transition-state theory on r2SCAN+rVV10 gives the reaction Si-CH3 + H2S → Si-SH + CH4 of one molecule with one Si-CH3 bond in Si30C10O55H30 model of organosilicate glass (SiCOH) with a methyl-to-silicon ratio of 1:3 (for one 1.84 Å Si–C bond selected for low transition-state energy, attacked Si coordinated by 3 O and 1 C, leaving C by 3 H and 1 Si, at 111°, 111° and 111° to the breaking bond) (remark: not checked against measurements; the glass is a bond-switching model; no tunnelling or back reaction) a log10(A/s⁻¹) at 25 °C (ZPE term included in A) of 12.3, a log₁₀ k (k in s⁻¹, from the reactant complex, 400 °C) of -6.6, a base-10 logarithm of the per-bond reaction rate in s⁻¹ under equilibrium with the gas phase (p = 1 bar, T = 400 °C) of -10.5, a log10(A/s⁻¹) at 400 °C (ZPE term included in A) of 11.8, a log₁₀ k (k in s⁻¹, from the reactant complex, 900 °C) of 1.1 and a base-10 logarithm of the per-bond reaction rate in s⁻¹ under equilibrium with the gas phase (p = 1 bar, T = 900 °C) of -3.6.

DFT-HSE06 gives Fe_i in alpha-Sb2Te3 a dNN(Fe–Te) at q = +2 of 2.82 Å and a dNN(Fe–Te) at q = +1 of 2.78 Å.

transition-state theory on r2SCAN+rVV10 predicts that In/Cu(100) (single adatom) (remark: this method missed its lab check on barriers) has a single-path hopping rate in the most favorable direction at 25 °C of 4.7e+07 s⁻¹, a single-path hopping rate in the most favorable direction at 100 °C of 4e+08 s⁻¹, a single-path hopping rate in the most favorable direction at 250 °C of 4.7e+09 s⁻¹ and a single-path hopping rate in the most favorable direction at 400 °C of 1.8e+10 s⁻¹.

r2SCAN ΔSCF on r2SCAN+rVV10 geometries gives a Si atom (bonded to 4 I, and to 2 O of the surface) of intact adsorbed SiI4 on non-crystalline HfO2 carrying 6.7 OH per nm² of surface (surface concentration Γ = 0.84 nm⁻²) (remark: not checked against measurements; one small patch, and a learned potential made the glass; at best metastable, as a reacted form is lower) a Si 2p3/2 CLS relative to Si coordinated to 4 I in an isolated SiI4 molecule of -1.78 eV, an initial-state contribution to the Si 2p3/2 core-level shift relative to Si bonded to 4 I in gas-phase SiI4 of -0.90 eV and a Si 2p3/2 BE shift due to final-state effects, referenced to Si with 4 bonded I neighbors in SiI4 vapor of -0.88 eV.

DFT-HSE06 predicts that the Sr_Hf–C_O complex in ordered Hf0.5Zr0.5O2 in Pc (ordered alloy, ground-state structure in each charge state) (remark: the supercell may bias an open shell's anisotropy; a charge isn't stable at this strain; not checked against measurements) has a change in defect formation energy at +2% biaxial strain in the (001) plane for charge state -1, with the Fermi level at the VBM of -438 meV.

HSE06 ΔSCF gives an Al atom (bonded to 3 O at 1.86 to 1.90 Å and 1 Zr at 3.03 Å; 1.7 Å from the defect's centre; 1.7 Å into the amorphous Al2O3 from the interface) at an O vacancy (charge -1; spin moment 1 μB; 0.1 Å into the amorphous Al2O3 from the interface) in a stack of amorphous ZrO2 on amorphous Al2O3 (remark: atoms' shifts narrowly missed their lab check; one small model of the interface; the mean of any spin-split line; the frozen core made Al's shifts 12% off in test molecules) a ΔEB(Al 2p) relative to the same atom in the defect-free system of -1.57 eV.

HSE06 on r2SCAN geometries predicts that a Zn atom (bonded to 4 O; 3.96 Å from the defect) at an O vacancy (charge +2; the missing O was bonded to 1 Ga and 3 Zn; nearest metals Ga at 2.1 Å, Zn at 2.3 Å, Zn at 2.4 Å, Zn at 2.5 Å and Zn at 3.2 Å) in amorphous Ga-Zn-O with Ga:Zn = 1:2 (remark: such values missed their lab check; a learned potential made the glass) has a ⁶⁷Zn NQCC (C_Q) of -13.0 MHz.

HSE06 on r2SCAN geometries predicts that an In atom (bonded to 5 O; 3.37 Å from the defect) at interstitial H (charge -1; as H on metal; nearest metals Ga at 1.7 Å, In at 1.9 Å, Ga at 2.8 Å, Ga at 3.0 Å and Ga at 3.0 Å) in amorphous In-Ga-Zn-O (In:Ga:Zn = 2:3:1) (remark: such values missed their lab check, which had only other elements; a learned potential made the glass; usually not the lowest form at this charge) has a C_Q (e²qQ/h) of ¹¹⁵In of 335 MHz.

r2SCAN+rVV10 predicts that a wurtzite-phase AlN (0001) layer between two grounded Ti-terminated TiN (111) contacts (8 cation planes thick, rock-salt TiN strained to fit the film, abrupt single-domain model, with 1/3 N added for each outermost cation at its top interface, polarized toward the top interface) (remark: not checked against measurements) has an out-of-plane polarization ratio P_mid-film/P_bulk of 102 %.

DD-PBE0 on HSE06 geometries gives the V_N–S_N complex in wurtzite GaN (charge +1, spin 1/2, about C1 symmetry, nucleus: Ga with 2 N at 1.95 Å, 1 S at 2.34 Å and 1 Ga at 2.62 Å, 3.16 Å from the atom with the most spin) (remark: the isotropic part lacks core polarization) an isotropic hyperfine parameter a(⁶⁹Ga) of 927 MHz and a b(⁶⁹Ga) (axial hf term, A∥ = a + 2b) of 39.0 MHz.

RPBE on rescaled r2SCAN geometries predicts that oxygen diffusing interstitially in V2AlC in P63/mmc (remark: not checked against measurements) has a 3D migration energy barrier Em without zero-point correction of 5.24 eV and a 3D diffusion barrier with r2SCAN zero-point correction of 5.23 eV.

rev-vdW-DF2 predicts that H transfer from HCOOH* to Me-amd* to form HMe-amd* and HCOO* on Co(0001) (HMe-amd: N,N'-dimethylacetamidine, Me-amd: N,N'-dimethylacetamidinate) (remark: this method missed its lab check) has a reaction barrier referenced to the separately adsorbed reactants of 0.27 eV.

RPBE//r2SCAN+rVV10 predicts that the reaction O(surface) + Br2(g) → 2 Br(surface) + 1/2 O2(g) on initially bare rutile SnO2(110), after replacing 3.1 O per nm² by 2 Br each (1.29 nm² cell) (remark: not checked against measurements; sensitive to the slab's thickness) has a mean energy change of the reaction on going from zero to this coverage of 0.29 eV.

DFT-r2SCAN gives Pd at the Ru/TiN coincidence phase boundary, (0001) plane of Ru against the N-terminated (111) plane of TiN (one solute per 1.01 nm² of interface, lattice-matched at 16:13 surface cells with a 13.9° twist, mismatch strain of 0.3% and 0.3% taken up by TiN) (remark: not checked against measurements; an idealized interface, with no sites tried inside the TiN) a min E_seg vs. substitutional solute in bulk Ru (E_seg < 0: segregation favored) of -0.36 eV.

rev-vdW-DF2 predicts that Al(CH3)2ClF(ads) → Al(CH3)2F(ads) + Cl(ads) on RuAl(110) with mixed Al/Ru termination has an aluminum-chlorine distance in the activated complex (bond being broken) of 3.46 Å, a magnitude of the TS imaginary frequency with the slab atoms held fixed of 33 cm⁻¹, a net adsorbate charge at the transition state from Bader analysis of -0.54 e and an E_ZPE(TS) − E_ZPE(IS) of -0.01 eV.

optB88-vdW//rev-vdW-DF2 predicts that decomposition of adsorbed SiF3N(CH3)2 to adsorbed N(CH3)2 and adsorbed SiF3 on Si/Ti-terminated Ti5Si3(0001) (remark: the same calculation in rev-vdW-DF2 missed its lab check; the program warned about an electronic state) has an activation energy from the adsorbed reactant of 0.53 eV and an apparent activation energy relative to the gas-phase reactant of -1.59 eV.